Computed values

* Cs3NbO8 (I-42m), at the lattice parameters of Rb3NbO8: DFT (PBEsol) electron effective mass 1.72 mₑ
* Co2Ta (Fd-3m), biaxial ε_∥ = +0.75%, (001) plane: HISS DOS within ~0.2 eV of E_F 0.645 states/eV per atom, DOS spin polarization near E_F -7.40 %, highest spin magnetic moment among all atomic sites 1.807 μB
* AlF6K3 (Fm-3m): GW (G0W0@r2SCAN) computed lowest direct band-gap energy E_dir 10.57 eV
* PPbPt5 (P4/mmm), (110) plane strained biaxially by +2.4%, remaining dimensions unchanged: r2SCAN+rVV10 DOS within ~0.2 eV of E_F 0.342 states/eV per atom, strain energy 24.95 meV/atom, average in-plane normal stress (+ tensile, − compressive) 9.554 GPa
* Ge3Nb4 (I4/mmm): DFT (PBEsol) DOS within ~0.2 eV of E_F 0.583 states/eV per atom
* CInOY (P6_3mc): AM05 ΔE_f -1.1 eV atom⁻¹
* In2LaPt (Cmcm): PET-MAD-S 1.6 (machine-learned potential) VRH shear modulus G 34.41 GPa, Young's modulus (Voigt–Reuss–Hill average) 90.14 GPa, VRH Poisson's ratio 0.310, isotropic aggregate V_P 3.550 km/s, S-wave velocity of the polycrystalline material 1.863 km/s, Debye temperature from elastic constants 216.3 K
* AgFe2Se2 (I4/mmm), at the lattice parameters of Fe2TlSe2: revTPSS net magnetization 1.2 μ_B/atom